We ran RPBE//rev-vdW-DF2 on Zn(C2H5)* + MoF5* → Zn(C2H5)F* + MoF4* on Mo(110) (remark: this method puts whole depositions too far uphill) and found that its ΔE_rxn (species adsorbed separately) is 0.46 eV.

When the etch step *RhF3 + *F → RhF4(g) (the Rh is an adatom, and takes F from the terrace) on Rh(111) with 4.0 F per nm² on its terrace (0.99 nm² cell) is calculated with rev-vdW-DF2//r²SCAN+rVV10 (remark: not checked against measurements; its electronic state is in doubt; r2SCAN+rVV10's magnetism here may be an artefact), the ΔEr for forming the adsorbed products, before they desorb is -0.15 eV and the energy of reaction forming the adsorbed product, lowest-energy structure found is -0.28 eV.

We ran rev-vdW-DF2 on the elementary step CH3C(C)CHC(C)CH2* + * → CH3C(C)CH* + CH2CC* on Ru(10-15) (remark: not checked against measurements) and found that its ΔE_rxn (species adsorbed separately) is 0.24 eV.

We ran r²SCAN+rVV10 on the reaction Ru(acac)2(CO)2 → Ru(acac)2(CO)* + CO (Ru(acac)2(CO)2 = bis(acetylacetonato)dicarbonylruthenium) at a full inhibitor layer of acetic acid (bound by AcOH + OH* → C2H3O2* + H2O; 3.4 per nm²) on amorphous SiO2 with 4.1 OH/nm² (in-plane cell area 1.45 nm²) (remark: not checked against measurements; one patch of a glass that a learned potential made; the separated products may be too high; the slab has a lower form) and found that its reaction energy including product desorption, relative to the separated reactants is 1.42 eV.

When *CH3C(CH2)CH3 → *CH3C(CH)CH3 + *H over Ir(111) is calculated with optB88-vdW//rev-vdW-DF2 (remark: not checked against measurements), the ΔE_rxn (species adsorbed separately) is -0.14 eV.